- B11 ZrAg (P4/nmm): GGA-PBE calculated electronic band gap 0.00 eV